Compound & Symmetry & System & Functional & Remark & Result \\
\hline
(001)-oriented rock-salt MgO/ZnO superlattice & - & 1 and 1 cation planes in turn, stress-free, space group P4/mmm, pseudocubic axes a ≤ b, single domain at 0 K and fixed strain & LDA & not checked against measurements; r2SCAN+rVV10 misses the rise in permittivity seen in real (Be,Mg)O films & mean static permittivity 15.2; static permittivity normal to the layers 14.8; static permittivity along a 15.4; static permittivity along b 15.4; static permittivity along c 14.8 \\
hexagonal gallium nitride & - & P dopant on a N site complexed with a Mn dopant on a Ga site (P_N–Mn_Ga), charge 0, spin 2, about C3v symmetry, nucleus: Mn with 3 N at 1.99 Å and 1 P at 2.24 Å, part of the defect and with the most spin & r2SCAN on HSE06 geometries & not checked against measurements & quadrupole coupling eQVzz/h of ⁵⁵Mn 130 MHz \\
the aqueous cleavage of the Si-H bond of Si(SiH3)3-H (a cluster model of silicon) by OH⁻ & - & 2 further explicit waters, etchant at 1 mol/L, an alternative to the lowest path found, associative path & DLPNO-CCSD(T)/CBS//B3LYP-D4 plus ωB97M-V/SMD solvation & this method missed its lab check & Gibbs energy barrier at 25 °C (largest rise from the reactants or any minimum reached first) 84.3 kJ/mol \\
H2 on Mo(321) in the presence of preadsorbed Cp (2.4 × 10¹⁴ cm⁻²) & - & 1.67 nm² cell & rev-vdW-DF2 & the layer has a lower arrangement that the search missed & net Bader charge on the adsorbate -0.23 e; work function change on adsorption 0.01 eV; highest harmonic wavenumber of the adsorbate 2215 cm-1 \\
Ru(0001) (clean) & - & band of the up-and-down vibration of H bonded to three Ru (2 modes per cell) at the reacting site after the step SiH2Cl* → SiH2* + Cl* (earlier: SiH2Cl2 dissociates at its bond to Cl), 1.0 nm² cell & rev-vdW-DF2 & such values missed their lab check in r2SCAN+rVV10; two H had left the Si atom beforehand, which the equation doesn't show; the product may have lower forms & harmonic wavenumber (intensity-weighted mean) 1146 cm-1 \\
ZnTe (F-43m) with Al on 3.12% of the Zn sites (5.6×10²⁰ cm⁻³) & - & periodic array of neutral dopants, at the undoped r2SCAN+rVV10 lattice, no spin-orbit coupling & LAK on r2SCAN geometries & not checked against measurements; the sampled k-points may miss some valleys & Fermi level above the conduction band edge (undoped host with as many electrons in jellium) 0.482 eV \\
gas-phase reaction Ni(PF3)3 → Ni(PF3)2 + PF3 & - & - & a collision-limit estimate on ωB97M(2)//PBE0-D3(BJ) & not checked against measurements & log10 of an upper bound on the high-pressure rate constant in s⁻¹ (200 °C) 0.2; log10 of an upper bound on the high-pressure rate constant in s⁻¹ (300 °C) 3.5; log10 of an upper bound on the high-pressure rate constant in s⁻¹ (400 °C) 5.7 \\
monoclinic hafnium oxide & P21/c & interstitial Cu atom complexed with a Ca dopant on a Hf site (Cu_i–Ca_Hf), charge -3, atom: Cu with 4 O at 1.97 to 2.42 Å, 4 Hf at 2.56 to 2.81 Å and 1 Ca at 2.58 Å, part of the defect & r2SCAN ΔSCF & such values missed their lab check, which had only other elements & core-level Cu 2p binding-energy shift (relative to Cu on Hf's site at charge -3) 1.83 eV; initial-state part of the Cu 2p shift (relative to Cu on Hf's site at charge -3) 2.42 eV; final-state (screening) part of the Cu 2p shift (relative to Cu on Hf's site at charge -3) -0.59 eV \\
gaseous Zr(MeCp)(OMe) & - & name: methoxo(methylcyclopentadienyl)zirconium & G0W0@ωB97X-D3(BJ)//ωB97X-D3(BJ) & not checked against measurements & binding energy of occupied level 19 (counted from the highest, with levels of like energy grouped) 23.8 eV; binding energy of occupied level 20 (counted from the highest, with levels of like energy grouped) 26.7 eV; binding energy of occupied level 21 (counted from the highest, with levels of like energy grouped) 29.4 eV; binding energy of occupied level 22 (counted from the highest, with levels of like energy grouped) 35.0 eV; binding energy of occupied level 23 (counted from the highest, with levels of like energy grouped) 36.0 eV \\
a-Zr2Al2O7 & - & reaction Zr-O + HBr → Zr-Br + H-O of one molecule with one Zr-O bond, at one 2.17 Å bond picked as typical, with the attacked Zr bonded to 8 O, and the leaving O to 1 Al and 2 Zr at angles of 97° and 112° to the bond, in the product & r2SCAN+rVV10 & a learned potential made the glass; other bonds change too; the molecule splits at another bond first; the attacked bond doesn't fully break & Bader charge of the attacked Zr 2.66 e; Bader charge of the leaving O -1.44 e; Bader charge of the molecule's Br -0.73 e; Bader charge of the transferred H 0.62 e \\
amorphous Al2O3 on amorphous InGa3Zn2O8 & - & Al atom (bonded to 1 H at 1.64 Å and 3 O at 1.72 to 1.78 Å; bonded to the added H; 1.8 Å into the amorphous Al2O3 from the interface) at an O vacancy with added 2 H (charge +2; 0.1 Å into the amorphous Al2O3 from the interface) in a stack & r2SCAN ΔSCF on HSE06 geometries & atoms' shifts narrowly missed their lab check; one small model of the interface; includes a wider rearrangement of the stack; the frozen core made Al's shifts 12% off in test molecules & core-level Al 2p binding-energy shift (relative to the mean line inside the amorphous Al2O3 without the defect) 0.50 eV \\
non-crystalline In-Ga oxide of metal composition In:Ga = 1:1 & - & O atom (bonded to 1 In and 2 Ga; 2.57 Å from the defect) at an O vacancy holding one H (charge -1; as H on metal; the missing O was bonded to 2 In and 2 Ga; nearest metals Ga at 1.9 Å, In at 2.1 Å, In at 2.2 Å, Ga at 2.3 Å and Ga at 3.6 Å) & LAK on r2SCAN geometries & such values missed their lab check; a learned potential made the glass; metals trap two of the electrons, and in HSE06 such forms are almost never as stable as charge +1 & quadrupole coupling C_Q of ¹⁷O 5.88 MHz \\
perovskite-phase BaTiO3 with Ta occupying 1 of the Ti sites and N occupying 1 of the O sites in 8 formula units & - & lowest arrangement found, stress-free, space group Cm, pseudocubic axes a ≤ b ≤ c & PBEsol & not checked against measurements; includes local shifts around the defects & mean polar displacement of Ti along a 0.088 Å; mean polar displacement of Ti along b 0.088 Å; mean polar displacement of Ti along c 0.118 Å \\
Al(111) (clean) & - & band of the Al-F stretch of F bonded to two Al (one mode per cell) at the reacting site after the step MoF6 → MoF5* + F*, 1.1 nm² cell & PBEsol & such values missed their lab check in r2SCAN+rVV10; the product may have lower forms & harmonic wavenumber 467 cm-1 \\
NH2 adsorbed on fluorinated MgO(111), with 13.1 bridging F per nm² & - & coverage 1.09 per nm², intact & r2SCAN+rVV10 & not checked against measurements & adsorption energy (negative if bound) -0.13 eV \\
amorphous In-Ga-Zn oxide (In:Ga:Zn = 1:2:1) & - & H atom (neighbours Ga at 1.58 Å (which has 3 O), Ga at 1.99 Å (3 O); nearest O at 2.66 and 2.67 Å) at an O vacancy holding one H (charge 0; as H on metal; the missing O was bonded to 2 Ga and 1 Zn; nearest metals Ga at 1.7 Å, Ga at 1.9 Å, Zn at 2.6 Å, Ga at 3.0 Å and Ga at 3.2 Å) & HSE06 on r2SCAN geometries & not checked against measurements; a learned potential made the glass; it may ionize in a larger cell; this form is never the stable one in HSE06 & isotropic ¹H hyperfine coupling 24 MHz; principal ¹H hyperfine value (smallest in size) 13.7 MHz; principal ¹H hyperfine value (middle in size) 14.1 MHz; principal ¹H hyperfine value (largest in size) 44.3 MHz \\
GaAs(100)-(2×2), ending in As-S pairs & - & recoil ejection of AsS from the surface, kick along the outward normal to the group AsS as a whole with ligands that it shared with its neighbours, which has 2 As-Ga and 2 S-Ga bonds to the surface and whose As is outermost, 1.28 nm² cell at 0 K & PBEsol on r2SCAN geometries & not checked against measurements & frozen-atom removal energy (to take neutral AsS far away with every atom frozen) 7.04 eV \\
reaction CH2CCH2* + O* → CH2CCH* + OH* on the Pt(111) surface & - & - & rev-vdW-DF2 & not checked against measurements & reaction energy (each species adsorbed separately) 0.04 eV \\
reaction AlH3(N(CH3)3)* → AlH2(N(CH3)3)* + H* on Al/Rh-terminated RhAl(110) precovered with 11.9 F per nm² & - & 1.01 nm² cell & harmonic transition-state theory on optB88-vdW//rev-vdW-DF2 & the same calculation in rev-vdW-DF2 missed its lab check on clean surfaces' barriers; the layer has a lower arrangement that the search missed; the saddle has no imaginary mode on a rigid slab; the surface itself rearranges; counts from the reactant's rearranged layer; may include a further rebuilding of the surface; any barrier to entering the layer is left out; the saddle is mainly another motion than the bond's breaking; may be too fast, as any rise to the separated fragments isn't counted & log10 of the reaction probability per collision from the gas (300 °C, if the layer doesn't block it) 0.0 \\
α-quartz silica & P3221 & interstitial H atom complexed with a Ge dopant on a Si site (H_i–Ge_Si), net spin 0 μB at charge +1 and 1 μB at charge 0 & r2SCAN & it has rearranged away from the named sites; one charge is never the lowest (negative U); such values missed their lab check & relaxation energy (charge +1, from the geometry of charge 0) 3.03 eV \\
4H-silicon carbide & P63mc & Cl dopant on a C site complexed with antisite C on the Si sublattice (Cl_C–C_Si), 4H polytype, charge +2, spin 1/2, on the hexagonal site of Si and the quasi-cubic site of C, about Cs symmetry, nucleus: C with 1 C at 1.57 Å and 3 Si at 1.91 to 1.95 Å, 1.57 Å from the atom with the most spin, mean of 2 alike & PBEsol on HSE06 geometries & - & isotropic ¹³C hyperfine coupling a -9.24 MHz; axial ¹³C hyperfine coupling b (A∥ = a + 2b) 2.08 MHz; net spin on the atom (in its Voronoi cell) 0.027 electrons \\
corundum (alumina) & - & Be dopant on an Al site (Be_Al), charge 0, spin 1/2, about C1 symmetry, nucleus: O with 4 Al at 1.87 to 2.03 Å, 2.46 Å from the atom with the most spin & HSE06 & - & net p spin on the atom (in its PAW sphere) 0.115 electrons \\
molybdenum disilicide & I4/mmm & Be dopant on a Si site (Be_Si), rich limits set by the pure elements or spontaneous vacancies, ignoring other compounds & PBEsol on r2SCAN geometries & not checked against measurements; may not be converged with the cell's size & solution energy (Mo-rich, Be from bulk Be) -0.24 eV; solution energy (Si-rich, Be from bulk Be) 0.66 eV \\
TiN(100) with one Ti at 2.2 Å depth replaced by Mn & - & - & RPBE on rescaled rev-vdW-DF2 geometries & the same calculation in rev-vdW-DF2 missed its lab check on pure metals & substitution energy (Mn taken from a free Mn atom, Ti returned to solid Ti) -0.34 eV; segregation energy (from the like site 4.2 Å deep, negative if this site is favored) -0.20 eV \\